Simulation summary

[r2SCAN shifted to the HSE06 gap] Cs3CdH5 [I4/mcm]: refractive index in the long-wavelength limit = 1.75, high-frequency dielectric constant = 3.07, real refractive index (589 nm) = 1.80, static electronic birefringence = 0.019, double refraction for 589 nm light = 0.023, Abbe number Vd = 21
[DFT (r2SCAN)] La8IrCu2 [C2/m]: reflectivity at 450 nm = 54 %, reflectivity at 550 nm = 64 %, reflectivity at 633 nm = 65 %, reflectivity at 650 nm = 65 %
[r2SCAN+rVV10] RbLiBaCl4 [P21/m]: electron band mass = 0.49 m_0
[r2SCAN+SOC] K2Sc2SnO6 [C2/m]: valence-band spin-splitting energy = 0.00 meV, spin-splitting parameter α of the valence band = 0.00 eV Å, spin-splitting energy ΔE (CB) = 0.00 meV, conduction-band spin-splitting constant α = 0.00 eV Å
[DFT (r2SCAN)] Hf4CuAlN2 [P-6m2]: Al NQCC (absolute value) = 16.1 MHz, position of the highest-frequency peak in the aluminum NQR spectrum = 4.83 MHz, electric field gradient Vzz at N = -0.34 ×10²¹ V/m², nitrogen electric field gradient (EFG) asymmetry parameter = 0.00, N NQCC (absolute value) = 0.168 MHz, position of the highest-frequency peak in the nitrogen NQR spectrum = 0.126 MHz
[DFT (r2SCAN)] Sc6RhGa5 [Cmmm]: DOS at EF = 0.39 per eV per atom
[r2SCAN+rVV10] BaSrNiCu [R3m]: lightness (L*) = 76, colour parameter a* = -2, b* = 2, C* value in CIELAB color space = 3
[r2SCAN+rVV10] CH3O3PSn [P21/c]: effective mass of electrons in the layer plane = 0.82 m_0, electron DOS mass mde = 0.96 m_0, Nc at 300 K = 2.4e+19 cm^-3, splitting between the lowest and second-lowest conduction bands = 0.02 eV, effective mass of holes = 3.6 m_0, in-plane hole effective mass = 2.7 m_0
[r2SCAN+U] PaV3O6 [R3]: average QTAIM charge of Pa = 2.80 e, average QTAIM charge of V = 1.72 e, average QTAIM charge of O = -1.33 e
[DFT (r2SCAN)] C15 ThRu2: DOS at EF = 1.06 per eV per atom
[DFT (r2SCAN)] Sr3Pt7Ga2 [R-3m]: electric field gradient Vzz at Ga = -8.09 ×10²¹ V/m², gallium electric field gradient (EFG) asymmetry parameter = 0.00, Ga NQCC (absolute value) = 33.4 MHz, position of the highest-frequency peak in the gallium NQR spectrum = 16.7 MHz
[DFT (r2SCAN)] Ca3AuAl3Si2 [P-62m]: spectral position of the reflectivity minimum = 410 nm, reflectance R(λ_dip) = 53 %